When the recoil ejection of GaCl from the surface of initially bare amorphous InGaZnO4, then modified (added HCl: 6.0 per nm²) (kick along the outward normal to the group GaCl as a whole with ligands that it shared with its neighbours, which has 4 Ga-O and 1 Cl-Zn bonds to the surface and whose Ga lies 3.52 Å below the highest atom, 1.16 nm² cell at 0 K, one trajectory after a recoil of 14.28 eV, the departing fragment being the kicked atoms with any ligands that hung on them, less any that have broken away) is calculated with r²SCAN molecular dynamics (remark: may be off, as the trajectory didn't conserve energy well; a learned potential made the glass), the E_⊥ of the departing fragment at 10.3 fs is 12.96 eV, the E_⊥ of the departing fragment at 20.8 fs is 10.69 eV, the E_⊥ of the departing fragment at 32.8 fs is 8.12 eV, the E_⊥ of the departing fragment at 47.8 fs is 5.50 eV, the E_⊥ of the departing fragment at 64.3 fs is 4.08 eV and the E_⊥ of the departing fragment at 83.8 fs is 3.16 eV.
When the recoil ejection of Hf from the surface of bare monoclinic HfO2(001) in a rearranged form (kick along the outward normal to the Hf atom, which has 5 Hf-O bonds to the surface and lies 0.92 Å below the highest atom, 1.06 nm² cell at 0 K, one trajectory after a recoil of 15.09 eV, the departing fragment being the kicked atoms with any ligands that hung on them, less any that have broken away) is calculated with r²SCAN molecular dynamics (remark: may be off, as the trajectory didn't conserve energy well), the E_⊥ of the departing fragment at 136.87 fs is 2.22 eV, the E_⊥ of the departing fragment at 174.1 fs is 1.39 eV and the E_⊥ of the departing fragment at 217.67 fs is 1.11 eV.